First-principles data

- F⁻-induced Si–C bond rupture in SiF$_3$-CH$_2$Si(OH)$_3$ (a molecular model of SiC or SiCO) in aqueous media, explicit solvation by 3 further H2O, 1 mol dm⁻³ etchant, by an associative mechanism: PBE0-D3(BJ)/SMD//B3LYP-D4 (remark: this method missed its lab check; the change with temperature is unreliable) log10 k (Eyring, per bond, k in s⁻¹, 80 °C, 1 M etchant) -4.6
- the aqueous cleavage of the Si-N bond of SiF2-NH in the ring SiF2NH(SiH2NH)3 (a cluster model of silicon nitride) by water (helped by H3PO4), 3 further explicit waters, etchant at 1 mol/L, associative path: ωB97M-V/C-PCM//B3LYP-D4 (remark: this method missed its lab check; the change with temperature is unreliable; ωB97M-V's Si-N barriers are far below those from measured etch rates) log10 k (Eyring, per bond, k in s⁻¹, 80 °C, 1 M etchant) -0.9, log10 k (Eyring, per bond, k in s⁻¹, 160 °C, 1 M etchant) 1.7
- Si-N cleavage reaction in the SiN_x wet etch by aqueous HF (model cluster SiF$_3$-N(SiH$_3$)$_2$), explicit solvation by 2 further H2O, 1 mol dm⁻³ etchant, by an associative mechanism: ωB97M-V/C-PCM//B3LYP-D4 (remark: this method missed its lab check; the change with temperature is unreliable; ωB97M-V's Si-N barriers are far below those from measured etch rates) log10 k (Eyring, per bond, k in s⁻¹, 80 °C, 1 M etchant) 5.0
- the aqueous cleavage of the In-O bond of In(OH)2(H2O)-OIn(OH)2(H2O) (a cluster model of In2O3) by H2PO4⁻, 3 further explicit waters, etchant at 1 mol/L, a path on which the metal first binds the new group: LC-ωPBE-D3(BJ)/SMD//B3LYP-D4 (remark: this method missed its lab check; the change with temperature is unreliable; the metal has fewer neighbors than in many solids, so may react far more easily than its film; the metal may hold too few waters; ωB97M-V's barriers on metals are below measured ones; forms with a further bridge, which can be much lower, were left out) log10 k (Eyring, per bond, k in s⁻¹, 80 °C, 1 M etchant) 6.3